First-principles data

At the r2SCAN+rVV10 level, the reaction Mo(C6H6)2 → C12H11Mo* + H* (by C-H scission) at a full inhibitor layer of butanethiol (bound by BuSH → C4H9* + S* + ½ H2; 2.7 per nm²), less one molecule per cell, on bare tungsten(110) (1.48 nm² of surface per supercell) (remark: not checked against measurements; a spectator ligand has slipped on or left its metal; a structure isn't fully relaxed; other bonds change too; the inhibitors move aside, over an unknown barrier) shows an adsorbed-product state energy with respect to the isolated reactants of -2.92 eV.
According to LAK on r2SCAN geometries, an O atom (bonded to 2 In and 1 Ga; 3.66 Å from the defect) at interstitial H (charge -1; as a hydroxyl; nearest metals Ga at 2.4 Å, Zn at 2.5 Å, In at 3.1 Å, Ga at 3.4 Å and Zn at 3.7 Å) in amorphous mixed oxide of indium, gallium and zinc in the atomic proportions 1:3:2 (remark: such values missed their lab check; a learned potential made the glass; it may ionize in a larger cell; metals trap two of the electrons, and in HSE06 such forms are almost never as stable as charge +1) has a C_Q(¹⁷O) of 3.93 MHz.
At the PBEsol ΔSCF on r2SCAN+rVV10 geometries level, a C atom (in C16H36MgN4; bonded to H, N and 2 C; one of 4 alike) of reacted bis(N,N'-diisopropylacetamidinato)magnesium (turned into C16H36MgN4 (with H2 from the slab, on O)) on (101) face of alpha-cristobalite SiO2 carrying 4.9 hydroxyls per square nanometre as single silanols (surface coverage 0.61 nm⁻²) (remark: not checked against measurements; other products may be lower) shows a core-level C 1s binding-energy shift (relative to C bonded to H, N and 2 C in gaseous Mg(iPr-amd)2) of 0.96 eV.
At the HSE06 level, an N vacancy with added F near the interface of SiO2 on the polar faces of GaN (interface 1 (SiO2 on Ga-polar GaN(0001)), 1.3 Å into the GaN) (remark: one site in one model; a metastable level; its depth differs with its charge; this method missed its lab check) shows an energy of the +2/+1 transition level relative to the valence-band edge of GaN of 2.19 eV and an energy of the +1/0 transition level relative to the valence-band edge of GaN of 2.06 eV.
According to r2SCAN with semicore states, a Zn atom (bonded to 4 O at 1.90 to 2.09 Å) in amorphous mixed oxide of indium, gallium and zinc in the atomic proportions 1:1:2 (no defects, quench #3) (remark: such values missed their lab check; a learned potential made the glass) has a ⁶⁷Zn NQCC (C_Q) of 27.5 MHz.
According to r2SCAN+rVV10//rev-vdW-DF2, the reaction CH2N* → CH2* + N* on Al-terminated Al3Ta(110) (remark: the same calculation in rev-vdW-DF2 missed its lab check) has an activation energy from the adsorbed reactant of 1.27 eV.
According to HSE06 on r2SCAN geometries, an O atom (bonded to 1 In, 1 Ga and 1 Zn; 3.81 Å from the defect) at interstitial H (charge -1; as H on metal; nearest metals Ga at 1.6 Å, In at 2.4 Å, Zn at 2.9 Å, Ga at 2.9 Å and Ga at 3.0 Å) in amorphous In-Ga-Zn oxide (In:Ga:Zn = 1:3:6) (remark: such values missed their lab check; a learned potential made the glass; usually not the lowest form at this charge) has a C_Q(¹⁷O) of 4.73 MHz.
According to LAK on r2SCAN geometries, a Ga atom (bonded to 4 O; 3.04 Å from the defect) at an O vacancy (charge +2; the missing O was bonded to 1 Ga and 2 Zn; nearest metals Zn at 2.3 Å, Ga at 2.3 Å, Ga at 3.0 Å, Zn at 3.2 Å and Ga at 3.8 Å) in underdense amorphous InGaZnO4 of density 5.53 g/cm³ (remark: such values missed their lab check; a learned potential made the glass; includes a lasting rearrangement of the glass) has a ⁷¹Ga C_Q of -12.3 MHz.
At the ωB97M-V//ωB97X-D3(BJ) level, the gas-phase dissociative ionization e⁻ + InMePh → InPh + CH3⁺ + 2 e⁻ (remark: not checked against measurements) shows a 0 K thermochemical threshold energy of 10.82 eV.
At the HSE06 level, C on O's site in wurtzite ZnO in P63mc (charge +1, spin 3/2, about C3v symmetry, nucleus: Zn with 4 O at 1.96 to 1.99 Å, 3.81 Å from the atom with the most spin, mean of 6 alike) (remark: this charge is never the stable one) shows a Voronoi atomic spin population ρ of -0.001 electrons, a net s-electron spin within the atom's projector augmented-wave sphere of -0.001 electrons and an atomic p spin population ρ_p (PAW sphere) of -0.001 electrons.
According to RPBE ΔSCF on r2SCAN+rVV10 geometries, a surface Ru atom (bonded to 9 Ru, and to Cl of the adsorbate; level with the adsorbate-free surface's top heavy atom; one of 9 alike) beside the adsorbed product of the step MoCl3* → MoCl2* + Cl* (earlier: MoCl5 dissociates at its bond to Cl, then the fragment gives Cl to the face) on clean (0001) surface of ruthenium (surface coverage 0.99 nm⁻²) (remark: its lab check passed, but had no case like this; the product may have lower forms) has a binding energy of the Ru 3d5/2 photoemission line (zero at the Fermi level, calibrated using one measured line) of 279.75 eV and a Ru 3d5/2 binding energy shift relative to the substrate peak of -0.25 eV.
According to r2SCAN+rVV10, pyridine adsorbed on bare Si(100), with buckled dimers (p(2×2)) (molecular adsorption, coverage 0.85 nm⁻²) has an E_def(surface) of 0.26 eV, a molecular deformation energy on adsorption of 0.05 eV, an interaction energy between the deformed adsorbate and the deformed surface of -2.30 eV and a ΔE_c,nl on adsorption (nonlocal dispersion term) of -0.29 eV.
According to HSE06, a missing Al atom (v_Al) in α-aluminum oxide in R-3c (charge +3, spin 2, about C1 symmetry, nucleus: O with 4 Al at 1.86 to 1.97 Å, 2.33 Å from the atom with the most spin) (remark: a lower, rearranged state exists; the state is in doubt; the ground state is unsure) has an atomic p spin population ρ_p (PAW sphere) of 0.093 electrons.
At the ωB97X-D3(BJ) level, the transition state of the gas-phase oxidative addition Ir(EtCp) + NH3 → IrH(EtCp)(NH2) (triplet PES) shows an imaginary frequency magnitude of 1319 cm^-1, a net charge of the first reactant fragment from Hirshfeld population analysis of -0.06 e and a net spin population on the first reactant fragment of 1.62.
According to HSE06, W2N in I41/amd (remark: not checked against measurements; the lattice has imaginary phonons at 295 K in one or more functionals) has a Fermi surface area (both spin channels included) of 34.1 Å⁻², an average Fermi velocity of 6.45 ×10⁵ m/s and a g(E_F), electronic density of states per atom at the Fermi level of 0.418 states/(eV atom).
According to LDA, polar orthorhombic HfO2 whose cation sites are 12.5% Al and 6.25% Ti, with 3.12% of the O sites vacant to compensate (zero stress, one Hf26Al4Ti2O62 SQS supercell, coherent switching path through the t-phase) (remark: the same calculation in r2SCAN+rVV10 missed its lab check; the polar phase is strongly distorted; includes an atom's hop to another site; the tetragonal structure is distorted; real films switch at far lower fields) has an intrinsic coercive field from the maximum slope of the switching path, forward of 20.6 MV/cm and an intrinsic E_c from the steepest slope of the path (backward) of 11.0 MV/cm.
At the RPBE on rescaled r2SCAN geometries level, a freestanding (10-10) thin film (t = 0.74 nm) of vanadium disilicide in P6222 (11-layer slab, Si-terminated on both sides, outermost Si–Si interlayer spacing 0.64 Å before relaxation, transport along [1-210] at 300 K) (remark: not checked against measurements) shows a ballistic Landauer conductance per width of 2.47 G₀/nm, a specific ballistic conductance G_b/A of 0.255 ×10¹⁵ S/m², an area-normalized ballistic conductance relative to bulk of 0.611 and an electrical conductivity normalized to the bulk value for the same constant relaxation time of 0.538.
According to BEEF-vdW on rescaled rev-vdW-DF2 geometries, the Si-terminated (021) surface of C49-TiSi2 containing one Pt-on-Ti point defect at a depth of 4.5 Å (axes a < c < b, Pt relaxes off the site) (remark: the same calculation in rev-vdW-DF2 missed its lab check on pure metals; the real surface would probably be partly covered by its own adatoms) has a substitution energy of Pt for Ti relative to bulk Pt and bulk Ti of 2.51 eV.
At the scalar-relativistic MP2 level, an isolated neutral Mn–Mn atom pair (lowest state found, head-on (180° c.m. scattering), c.m. energies) (remark: not checked against measurements) shows an internuclear separation at closest approach for E = 100 eV of 0.879 Å, an internuclear separation at closest approach for E = 300 eV of 0.691 Å, an internuclear separation at closest approach for E = 1000 eV of 0.510 Å and an internuclear separation at closest approach for E = 3000 eV of 0.3502 Å.
At the HSE06 level, interstitial As in HfO2 in Pca21 (in the lowest form on its migration path) (remark: a rival form or path lies close; not checked against measurements) shows a relaxation volume in charge state -1 with the Fermi level at the valence band maximum of 22.4 Å3 and a relaxation volume (charge state -1, electron reservoir at the CBM) of 21.0 Å3.
At the ωB97X-D3(BJ) level, gaseous Sc(SH)3⁺ (doublet, cation of: tris(sulfanyl)scandium) shows a Hirshfeld atomic charge of Sc of 0.81 e, a least positive Hirshfeld charge on one sulfanyl ligand of -0.04 e, a most positive Hirshfeld charge on one sulfanyl ligand of 0.12 e, a Hirshfeld spin density on Sc of 0.01, a lowest Hirshfeld spin population on one sulfanyl ligand of 0.00 and a highest Hirshfeld spin population on one sulfanyl ligand of 0.50.
According to r2SCAN+rVV10, t-phase HfO2 (P42/nmc) with 6.25% Gd (cation-site basis) and 1.56% compensating O vacancies (O-site basis) (lattice-matched to the polar phase's (001) plane under -1% biaxial strain, own minimum-energy orientation, cation disorder from a single Hf30Gd2O63 SQS) (remark: the tetragonal cell is distorted, and is tetragonal only on average; the atoms moved further after the cell was relaxed, which leaves some stress) has an average Z*_Born(Gd) of 4.05 e, an average Z*_Born(Hf) of 5.23 e and an average Z*_Born(O) of -2.62 e.
According to r2SCAN, an O atom (neighbours In at 2.17 Å (which has 5 O), In at 2.22 Å (5 O), In at 2.28 Å (4 O), In at 2.32 Å (6 O); 3.64 Å from the defect) at an O vacancy (charge 0; the missing O was bonded to 3 In; nearest metals In at 1.5 Å, In at 1.8 Å, In at 3.0 Å, In at 3.6 Å and In at 3.7 Å) in amorphous form of In2O3 (remark: such values missed their lab check; a learned potential made the glass; the sign means little, as η is near 1) has a C_Q(¹⁷O) of -1.33 MHz and a η (EFG) of 0.81.
According to r2SCAN, monoclinic (P21/c) ZrO2 with Sr on 3.12% of the cation sites and compensating vacancies on 1.56% of the O sites (clamped to the polar phase's (111) plane at +3% biaxial strain, in its own lowest orientation, one quasi-random Zr31SrO63 cell) (remark: not checked against measurements) has a smallest pseudocubic lattice constant of 5.024 Å, an intermediate pseudocubic lattice parameter of 5.201 Å and a longest pseudocubic lattice constant of 5.379 Å.
According to rev-vdW-DF2, substitutional Ti on one Si site 5.1 Å below the Si-terminated PtSi(011) surface (indexed with b < a < c) has a z(Ti) − z(top atoms of clean surface) of -5.08 Å, an off-site displacement of Ti of 0.29 Å, a Ti–Pt NN distance of 2.50 Å, a Ti–Si NN distance of 2.86 Å, a Bader charge on Ti of 1.46 e and a maximum host-atom displacement of 0.40 Å.
At the ωB97M-V//ωB97X-D3(BJ) level, the gas-phase dissociation Ni(CO)3(OH2)⁻ (in loosely held pieces) → Ni(CO)3⁻ + H2O (remark: not checked against measurements) shows an energy of dissociation at 0 K of 0.37 eV.
According to a mean-field microkinetic model on optB88-vdW//rev-vdW-DF2 (worse than guessing on published processes), RuSi growth by thermal ALD on CsCl-type RuSi(110) with Ru/Si termination (RuF5 pulsed first, Si3H8 second) (doses: 10 Pa for 2 s then 100 Pa for 10 s, with 5 s purges) (remark: this model missed its lab check; saturation is unsure, as dense layers rebuild the surface; self-limited growth, off the film's composition; the amount may depend on the film's assumed reach) has a net areal density of Ru atoms added per cycle at 400 °C of 1.3 atoms/nm² and a net areal density of Si atoms added per cycle at 400 °C of 1.9 atoms/nm².
According to HSE06, interstitial O in a stack of orthorhombic Hf0.5Zr0.5O2 between W(001) electrodes (1.9 Å from the electrode's outer plane at interface 1, 7.5×10¹³ per cm²) (remark: one site in one model; not checked against measurements) has a defect formation energy at the electrode Fermi level, referenced to O2 molecules of -4.67 eV.
At the r2SCAN + SOC + Boltzmann transport with a constant mean free path level, SrGaGe in P63/mmc (DFT-r2SCAN optimised crystal structure) (remark: the same calculation in r2SCAN missed its lab check; the mean Hall coefficient's sign depends on the scattering that is assumed) shows an ordinary R_H at 295 K (H ∥ a, low-field limit, negative if electron-like) of -1.62 ×10⁻¹⁰ m³/C, a R_H (ordinary, B → 0, B ∥ c, T = 295 K, negative if electron-like) of 4.54 ×10⁻¹⁰ m³/C and a direction-averaged ordinary low-field Hall coefficient R_H at 295 K (negative for electrons) of 0.430 ×10⁻¹⁰ m³/C.
According to r2SCAN+rVV10//rev-vdW-DF2, the reaction SiIN(C(CH3)(NCH3))(CH3)* → Me-amd* + SiI* on Si-terminated IrSi(011) (axes b < a < c) (Me-amd: N,N'-dimethylacetamidinate) (remark: the same calculation in rev-vdW-DF2 missed its lab check) has an activation energy from the adsorbed reactant of 0.94 eV.
According to ωB97M-V/SMD//B3LYP-D4, Si-N bond breaking by H2O (NH3-assisted, aqueous, Si3N4 cluster model SiF3-N(SiH3)2) (3 extra explicit H2O, [etchant] = 1 M, associative pathway) (remark: this method missed its lab check; in ωB97M-V/SMD it lies below a neighboring minimum, so is no barrier from that side) has a free energy at 25 °C of the second activated complex (2 hydrogen transfers) relative to the sum of the individual reactant free energies of 1.3 kJ mol⁻¹.
According to HSE06, an O dangling bond (backed by one Si) with added H near the interface of SiO2 on Si(001) (model 2) (3.8 angstroms inside the SiO2 (amorphous) from interface 2) (remark: one site in one model; its depth differs with its charge; a lower structure may be missing; this method missed its lab check) has a passivation reaction energy referenced to molecular H2 (E_F at Si mid-gap, negative = exothermic) of -2.21 eV.